{"formula": "LiV4Co2B12", "sg": "Immm", "xc": "r²SCAN", "density [g/cm³]": 5.18, "cohesive energy [eV/atom]": 6.07, "states at Fermi level [per eV per atom]": 0.311}